Simulation summary

Al2TeO6 [Pbcn] by r2SCAN meta-GGA => crystallographic density Dx 5.40 g cm⁻³, formation energy with respect to competing phases 35 meV per atom, cohesive energy 5.29 eV per atom
Ca3CdO4 [I4/mmm] by r2SCAN+rVV10 => cell volume per atom 13 Å³ per atom
Cu3S2 [P-421m] by r2SCAN meta-GGA => bulk modulus 101 GPa
Cu2SiO3 [C2/c] by HSE06 hybrid DFT => computed band gap 3.1 eV